{"compound": "Pd4Au3Sn2", "space_group": "C2/m", "method": "r2SCAN", "per-atom electron population of the occupied Sn(5p) states": 2.7, "centre of gravity of the occupied Sn 5p states with respect to the Fermi energy [eV]": -4.29}
{"compound": "TcHBrCl₆", "space_group": "P1", "method": "r²SCAN+rVV10", "per-atom electron population of the occupied Tc(4d) states": 5.2, "band center ε_4d − E_VBM of occupied Tc states [eV]": -2.97, "per-atom electron population of the occupied H(1s) states": 0.5, "band center ε_1s − E_VBM of occupied H states [eV]": -6.54, "per-atom electron population of the occupied Br(4p) states": 4.9, "band center ε_4p − E_VBM of occupied Br states [eV]": -1.89}
{"compound": "Rb2AgLuCl6", "space_group": "Fm-3m", "method": "r²SCAN+rVV10", "per-atom electron population of the occupied Rb(4p) states": 6.0, "band center ε_4p − E_VBM of occupied Rb states [eV]": -9.87, "per-atom electron population of the occupied Ag(4d) states": 9.9, "band center ε_4d − E_VBM of occupied Ag states [eV]": -1.57, "per-atom electron population of the occupied Lu(5d) states": 1.8, "per-atom electron population of the occupied Lu(4f) states": 14}
{"compound": "Sr2Pd3ZnAl4", "space_group": "P-4m2", "method": "r2SCAN", "per-atom electron population of the occupied Pd(4d) states": 9.4, "centre of gravity of the occupied Pd 4d states with respect to the Fermi energy [eV]": -3.58, "per-atom electron population of the occupied Zn(3d) states": 9.9, "centre of gravity of the occupied Zn 3d states with respect to the Fermi energy [eV]": -7.59, "per-atom electron population of the occupied Al(3p) states": 2.4, "centre of gravity of the occupied Al 3p states with respect to the Fermi energy [eV]": -2.56}
{"compound": "CaAuSb", "space_group": "P63mc", "method": "r2SCAN", "per-atom electron population of the occupied Au(5d) states": 9.8, "centre of gravity of the occupied Au 5d states with respect to the Fermi energy [eV]": -5.56, "per-atom electron population of the occupied Sb(5s) states": 1.7, "centre of gravity of the occupied Sb 5s states with respect to the Fermi energy [eV]": -10.39, "per-atom electron population of the occupied Sb(5p) states": 4.4, "centre of gravity of the occupied Sb 5p states with respect to the Fermi energy [eV]": -3.54}
{"compound": "Cs₂Ac₂IrO₇", "space_group": "R3̄c", "method": "r2SCAN", "per-atom electron population of the occupied Cs(5p) states": 5.9, "band center ε_5p − E_VBM of occupied Cs states [eV]": -7.37, "per-atom electron population of the occupied Ac(6d) states": 1.1, "band center ε_6d − E_VBM of occupied Ac states [eV]": -2.52, "per-atom electron population of the occupied Ac(5f) states": 0.4, "band center ε_5f − E_VBM of occupied Ac states [eV]": -2.26}
{"compound": "τ-boride Ni₂₁Sn₂B₆", "method": "r2SCAN", "per-atom electron population of the occupied B(2p) states": 2.8, "centre of gravity of the occupied B 2p states with respect to the Fermi energy [eV]": -4.80}
{"compound": "BaMgCuGe2", "space_group": "I-4m2", "method": "r2SCAN", "per-atom electron population of the occupied Ba(5p) states": 6.0, "centre of gravity of the occupied Ba 5p states with respect to the Fermi energy [eV]": -13.29, "per-atom electron population of the occupied Cu(3d) states": 9.8, "centre of gravity of the occupied Cu 3d states with respect to the Fermi energy [eV]": -2.70, "per-atom electron population of the occupied Ge(4s) states": 1.6, "centre of gravity of the occupied Ge 4s states with respect to the Fermi energy [eV]": -8.31}